PBEsol run on Sr3CaZn2N4 (Amm2) finished: mean interatomic distance between strontium and its 5 nearest neighbouring atoms = 2.640 angstrom